{"compound": "SiO2(101) surface (α-cristobalite) bearing 4.9 OH/nm² as single silanols", "system": "reaction O-Zr(NMe2)3* + NH3 → O-Zr(NH2)(NMe2)2* + HNMe2 (co-reactant's ligand exchange; following O-H* + Zr(NMe2)4 → O-Zr(NMe2)3* + HNMe2; the grafted Zr is bonded to one O and one OH of the surface), periodic surface cell, 1.63 nm²", "method": "r²SCAN+rVV10", "remark": "this method missed its lab check on barriers; a barrierless path may exist; a lower path may exist", "activation barrier from the adsorbed state [eV]": 1.09, "relative energy of the transition state (zero = separated reactants) [eV]": 0.33}